Computed values

bare W(110), Hf(NO3)4 adsorbed on a full inhibitor layer of aniline (bound by aniline → C6H6N* + ½ H2; 2.0 per nm²), less one molecule per cell,, 1.48 nm² cell, gas at 10 Pa
functional: transition-state theory on r2SCAN+rVV10
remark: not checked against measurements; the adsorbed precursor is ionized, so this holds only at about one per cell; with estimated vibrations
log10 of the fractional coverage of physisorbed or chemisorbed intact molecules in equilibrium with the gas at 250 °C, not counting reactions: -6.4

methylated amorphous SiO2 (a model of SiOCH), with 2.8 Si-CH3 and 1.4 OH per nm², isopropanol adsorbed, 1.45 nm² cell, gas at 10 Pa
functional: transition-state theory on ωB97M-V//r2SCAN+rVV10
remark: not checked against measurements; one patch of a glass that a learned potential made; the slab may have a lower form
log10 of the fractional coverage of physisorbed or chemisorbed intact molecules in equilibrium with the gas at 250 °C, not counting reactions: -5.4

TiN(111) terminated by a full O overlayer where the next N plane would sit, with one H per three O, MoOF4 adsorbed, 0.93 nm² periodic slab, gas held at 10 Pa
functional: transition-state theory on optB88-vdW//r2SCAN+rVV10
remark: not checked against measurements; crowded by its periodic images; the adsorbed molecule is an ion
log10 of the fractional coverage of physisorbed or chemisorbed intact molecules in equilibrium with the gas at 250 °C, not counting reactions: 0.0

clean (0001) surface of ruthenium, tricarbonyl(2,3-dimethylbutadiene)ruthenium adsorbed, 1.01 nm² periodic slab, gas held at 10 Pa
functional: transition-state theory on r2SCAN+rVV10
log10 of the fractional coverage of physisorbed or chemisorbed intact molecules in equilibrium with the gas at 250 °C, not counting reactions: 0.0

hydroxylated m-ZrO₂(1̄11) with 4.5 × 10¹⁴ bridging OH/cm², (ethylcyclopentadienyl)(pyrrolyl)ruthenium adsorbed, 1.33 nm² periodic slab, gas held at 10 Pa
functional: transition-state theory on optB88-vdW//r2SCAN+rVV10
remark: not checked against measurements
log10 of the fractional coverage of physisorbed or chemisorbed intact molecules in equilibrium with the gas at 250 °C, not counting reactions: -0.1

a-Si₃N₄ with 4.3 NH₂/nm² and 4.3 NH/nm², tetrakis(dimethylamido)hafnium adsorbed on a full inhibitor layer of benzotriazole (bound by benzotriazole + NH2* → C6H4N3* + NH3; 3.4 per nm²), less one molecule per cell,, 1.16 nm² periodic slab, gas held at 10 Pa
functional: transition-state theory on HSE06-D3(BJ)//r2SCAN+rVV10
remark: not checked against measurements; one patch of a glass that a learned potential made; the slab has a lower form; with estimated vibrations
log10 of the fractional coverage of physisorbed or chemisorbed intact molecules in equilibrium with the gas at 250 °C, not counting reactions: -5.5

clean (111) surface of copper, SiH3(NSi2H6) adsorbed, 0.88 nm² periodic slab, gas held at 10 Pa
functional: transition-state theory on optB88-vdW//r2SCAN+rVV10
remark: not checked against measurements
log10 of the fractional coverage of physisorbed or chemisorbed intact molecules in equilibrium with the gas at 250 °C, not counting reactions: -11.4

amorphous HfO2 with 6.7 OH per nm², tetrakis(dimethylamido)hafnium adsorbed on a full inhibitor layer of 3-hexyne (bound by hexyne + H* → C6H11*; 2.5 per nm²), 1.19 nm² cell, gas at 10 Pa
functional: transition-state theory on ωB97M-V//r2SCAN+rVV10
remark: not checked against measurements; one patch of a glass that a learned potential made; with estimated vibrations
log10 of the fractional coverage of physisorbed or chemisorbed intact molecules in equilibrium with the gas at 250 °C, not counting reactions: -7.8

clean (110) surface of molybdenum, dicarbonyl(methylcyclopentadienyl)(nitrosyl)molybdenum adsorbed on a full inhibitor layer of acetylacetone (enol) (bound by Hacac → C5H7O2* + ½ H2; 3.3 per nm²), 1.54 nm² periodic slab, gas held at 10 Pa
functional: transition-state theory on r2SCAN+rVV10
remark: not checked against measurements; with estimated vibrations
log10 of the fractional coverage of physisorbed or chemisorbed intact molecules in equilibrium with the gas at 250 °C, not counting reactions: -8.6

amorphous Al2O3 with 7.2 OH per nm², Mo(CO)6 adsorbed on a full inhibitor layer of 2,2,6,6-tetramethyl-3,5-heptanedione (enol) (bound by Hthd + OH* → C11H19O2* + H2O; 1.8 per nm²), 1.11 nm² cell, gas at 10 Pa
functional: transition-state theory on r2SCAN+rVV10
remark: not checked against measurements; one patch of a glass that a learned potential made; the slab has a lower form; with estimated vibrations
log10 of the fractional coverage of physisorbed or chemisorbed intact molecules in equilibrium with the gas at 250 °C, not counting reactions: -9.5

amorphous TiO₂ with 4.1 OH per 100 Å² of surface, MoCl5 adsorbed on a full inhibitor layer of butanethiol (bound by BuSH + OH* → C4H9S* + H2O; 2.7 per nm²), less one molecule per cell,, 1.46 nm² periodic slab, gas held at 10 Pa
functional: transition-state theory on HSE06-D3(BJ)//r2SCAN+rVV10
remark: not checked against measurements; one patch of a glass that a learned potential made; with estimated vibrations
log10 of the fractional coverage of physisorbed or chemisorbed intact molecules in equilibrium with the gas at 400 °C, not counting reactions: -0.6

clean (0001) surface of cobalt, bis(cyclopentadienyl)cobalt adsorbed on a full inhibitor layer of aniline (bound by aniline → C6H6N* + ½ H2; 2.0 per nm²), less one molecule per cell,, 1.47 nm² periodic slab, gas held at 10 Pa
functional: transition-state theory on optB88-vdW//r2SCAN+rVV10
remark: not checked against measurements; with estimated vibrations
log10 of the fractional coverage of physisorbed or chemisorbed intact molecules in equilibrium with the gas at 250 °C, not counting reactions: -2.0